formula & space group & functional & valence-band separation Ev1 − Ev2 [eV] \\
\hline
KTlB2Br8 & R-3 & r2SCAN+rVV10 & 0.00 \\
Cu2KIBrCl & P21/m, No. 11 & r2SCAN+rVV10 & 0.03 \\
Ag2PSe3 & P212121 & r²SCAN & 0.00 \\
ZrBeLi6F12 & I41/amd, No. 141 & r²SCAN & 0.00 \\
Th3CeS8 & I4/mmm, No. 139 & r²SCAN & 0.03 \\
K3AgO2 & Ibam & r²SCAN & 0.00 \\
CsSrPS4 & P21/m & r2SCAN+rVV10 & 0.10 \\
Ca2RbCsAs2 & P4mm, No. 99 & r2SCAN+rVV10 & 0.12 \\
NaSbSe2 & C2/c, No. 15 & r2SCAN+rVV10 & 0.69 \\
Li2SrSnSe4 & I-42m & r2SCAN+rVV10 & 0.44 \\
calcite-type NaNO3 & - & r²SCAN & 0.00 \\
MgBiNaCl6 & P-31c, No. 163 & r2SCAN+rVV10 & 0.00 \\